r2SCAN+U gives Lu<sub>2</sub>FeTiO<sub>6</sub> (#2) a first-neighbor distance r(Ti–O) of 1.95 Å, a first-neighbor distance r(Fe–O) of 2.07 Å and a first-neighbor distance r(Lu–O) of 2.15 Å.
r2SCAN+rVV10 gives Nb<sub>2</sub>WSeS<sub>5</sub> (#8) a DOS(E<sub>F</sub>) (with SOC) of 0.57 per eV per atom.